Calculated properties

According to r²SCAN+rVV10, a single Mn adatom on monolayer 1T-PtSe2 (remark: this method missed its lab check on metal adatoms; one such structure, met by chance) has an adsorption energy from the free atom, once it has entered or rearranged the surface of -2.585 eV.

At the GGA-PBEsol level, a single Nb adatom on Rh(110) (remark: the same calculation in r2SCAN+rVV10 missed its lab check on metal adatoms; one such structure, met by chance) shows an adsorption energy from the free atom, once it has entered or rearranged the surface of -8.883 eV.

At the GGA-PBEsol level, an isolated W adatom on the single-layer Cu0.75W0.25/Cu(111) surface alloy (remark: the same calculation in r2SCAN+rVV10 missed its lab check on metal adatoms; the added element's arrangement is assumed; one such structure, met by chance) shows an adsorption energy from the free atom, once it has entered or rearranged the surface of -8.452 eV.

According to r²SCAN+rVV10, a single Rh adatom at an A step (with a square microfacet) of Ag(111) (remark: this method missed its lab check on metal adatoms; one such structure, met by chance) has an adsorption energy from the free atom, once it has entered or rearranged the surface of -4.362 eV.